DFT results

With GGA-PBEsol, we obtain for hexagonal Li2Th(CN2)3 (P6322) a density of 3.97 g/cm³. With r²SCAN, we obtain for orthorhombic Li2TcN3 (Cmc21) a density of 3.52 g/cm³, an energy above competing phases of 182 meV/atom and a cohesive energy of 4.37 eV/atom. Calculations on AgMgCl3 (Cmcm) with r²SCAN yield a density of 3.81 g/cm³, an energy above competing phases of 39 meV/atom and a cohesive energy of 3.21 eV/atom. With r²SCAN, we obtain for tetragonal Be2ZrF8 (P-42m) a density of 3.29 g/cm³ and a cohesive energy of 5.51 eV/atom.